Calculated properties

clean Ru(0001), MoO2Cl2 adsorbed on a full inhibitor layer of bis(dimethylamino)dimethylsilane (bound by SiMe2(NMe2)2 → SiC6H17N2* + ½ H2; 1.9 per nm²), less one molecule per cell,, surface cell area 1.57 nm², p = 10 Pa by transition-state theory on optB88-vdW//r2SCAN+rVV10 (remark: not checked against measurements; with estimated vibrations) → log10 of the equilibrium fractional coverage by the intact molecule, ignoring reactions (400 °C) 0.0
α-cristobalite SiO2(101) with 4.9 OCH3 per nm², aniline adsorbed, 1.63 nm² cell, gas at 10 Pa by transition-state theory on r2SCAN+rVV10 (remark: not checked against measurements) → log10 of the equilibrium fractional coverage by the intact molecule, ignoring reactions (250 °C) -7.5
amorphous Ta2O5 surface bearing 4.7 OH groups per nm², H2O adsorbed on a full inhibitor layer of butylphosphonic acid (bound by BuPO3H2 + OH* → PC4H10O3* + H2O; 4.7 per nm²), surface cell area 1.27 nm², p = 10 Pa by transition-state theory on rev-vdW-DF2//r2SCAN+rVV10 (remark: r2SCAN+rVV10 missed its lab check on layers' densities and losses; one patch of a glass that a learned potential made; the reference surface relaxed to a lower form; the slab has a lower form) → log10 of the equilibrium fractional coverage by the intact molecule, ignoring reactions (250 °C) -6.8
amorphous HfO2 with 6.7 OH per nm², bis(cyclopentadienyl)dimethylhafnium adsorbed, 1.19 nm² cell, gas at 10 Pa by transition-state theory on ωB97M-V//r2SCAN+rVV10 (remark: not checked against measurements; one patch of a glass that a learned potential made) → log10 of the equilibrium fractional coverage by the intact molecule, ignoring reactions (250 °C) -2.1
amorphous TiO2 with 4.1 OH per nm², bis(ethylcyclopentadienyl)ruthenium adsorbed on a full inhibitor layer of 3-hexyne (bound by hexyne + H* → C6H11*; 2.7 per nm²), 1.46 nm² cell, gas at 10 Pa by transition-state theory on HSE06-D3(BJ)//r2SCAN+rVV10 (remark: not checked against measurements; one patch of a glass that a learned potential made; with estimated vibrations) → log10 of the equilibrium fractional coverage by the intact molecule, ignoring reactions (250 °C) -8.4
amorphous Al2O3 surface bearing 7.2 OH groups per nm², MoOF4 adsorbed on a full inhibitor layer of (dimethylamino)trimethylsilane (bound by SiMe3(NMe2) + H* → SiC3H9* + C2H7N; 2.7 per nm²), surface cell area 1.11 nm², p = 10 Pa by transition-state theory on optB88-vdW//r2SCAN+rVV10 (remark: not checked against measurements; one patch of a glass that a learned potential made; the slab has a lower form; with estimated vibrations) → log10 of the equilibrium fractional coverage by the intact molecule, ignoring reactions (400 °C) -7.8
Cu2O(100) with 5.6 bridging OH per nm² (a model of copper's native oxide), (2,4-dimethylpentadienyl)(ethylcyclopentadienyl)ruthenium adsorbed, 1.43 nm² cell, gas at 10 Pa by transition-state theory on optB88-vdW//r2SCAN+rVV10 (remark: not checked against measurements; crowded by its periodic images) → log10 of the equilibrium fractional coverage by the intact molecule, ignoring reactions (250 °C) -3.3
clean Mo(110), HfCl4 adsorbed on a full inhibitor layer of trimethoxy(propyl)silane (bound by Si(nPr)(OMe)3 → SiC5H13O2* + CH2O* + ½ H2; 2.0 per nm²), less one molecule per cell,, surface cell area 1.54 nm², p = 10 Pa by transition-state theory on r2SCAN+rVV10 (remark: not checked against measurements; it binds more strongly between the inhibitors; with estimated vibrations) → log10 of the equilibrium fractional coverage by the intact molecule, ignoring reactions (250 °C) 0.0
clean Cu(111), isopropoxodimethylaluminium adsorbed on a full inhibitor layer of acetylacetone (enol) (bound by Hacac → C5H7O2* + ½ H2; 2.7 per nm²), surface cell area 1.48 nm², p = 10 Pa by transition-state theory on rev-vdW-DF2//r2SCAN+rVV10 (remark: not checked against measurements; the inhibitors move aside, over an unknown barrier; with estimated vibrations) → log10 of the equilibrium fractional coverage by the intact molecule, ignoring reactions (250 °C) -2.6
amorphous Si3N4 with 4.3 NH2 and 4.3 NH per 100 Å² of surface, tricarbonyl(trimethylenemethane)ruthenium adsorbed on a full inhibitor layer of acetylacetone (enol) (bound by Hacac + NH2* → C5H7O2* + NH3; 3.4 per nm²), surface cell area 1.16 nm², p = 10 Pa by transition-state theory on rev-vdW-DF2//r2SCAN+rVV10 (remark: not checked against measurements; one patch of a glass that a learned potential made; the slab has a lower form; with estimated vibrations) → log10 of the equilibrium fractional coverage by the intact molecule, ignoring reactions (250 °C) -10.4
clean W(110), MoCl5 adsorbed on a full inhibitor layer of 3-hexyne (bound by hexyne → C6H9* + ½ H2; 3.4 per nm²), less one molecule per cell,, surface cell area 1.48 nm², p = 10 Pa by transition-state theory on r2SCAN+rVV10 (remark: not checked against measurements; with estimated vibrations) → log10 of the equilibrium fractional coverage by the intact molecule, ignoring reactions (400 °C) 0.0
H-capped silicon (100)-(2×1) surface, one H on each atom of the dimers, bis(cyclopentadienyl)dimethylhafnium adsorbed, surface cell area 1.18 nm², p = 10 Pa by transition-state theory on HSE06-D3(BJ)//r2SCAN+rVV10 (remark: not checked against measurements) → log10 of the equilibrium fractional coverage by the intact molecule, ignoring reactions (250 °C) -7.7
TiN(111) surface with 1 ML of F at the lattice positions of the next N layer, H2 adsorbed, surface cell area 0.93 nm², p = 10 Pa by transition-state theory on rev-vdW-DF2//r2SCAN+rVV10 (remark: not checked against measurements) → log10 of the equilibrium fractional coverage by the intact molecule, ignoring reactions (250 °C) -6.6
amorphous Si2N2O substrate exposing 1.7 NH2, 3.4 OH and 3.4 NH sites per square nanometer, SiCl4 adsorbed, surface cell area 1.18 nm², p = 10 Pa by transition-state theory on ωB97M-V//r2SCAN+rVV10 (remark: not checked against measurements; one patch of a glass that a learned potential made; the slab has a lower form) → log10 of the equilibrium fractional coverage by the intact molecule, ignoring reactions (250 °C) -7.7